[DFT-HSE06] Si on C's site near the interface of nitrided SiO2 on the polar faces of 4H-SiC, 5.8 Å into the 4H-SiC from interface 2, the C face, (000-1), of 4H-SiC against nitrided SiO2, at a site bonded to 4 Si (remark: one site in one model; this method missed its lab check): +1/0 CTL referenced to the 4H-SiC VBM = 0.33 eV, +1/0 defect level measured down from the conduction-band bottom of 4H-SiC = 2.81 eV, ε(+1/0) − E_VBM, a-SiO2 = 2.67 eV, energy from the +1/0 transition level up to the amorphous SiO2 CBM = 4.81 eV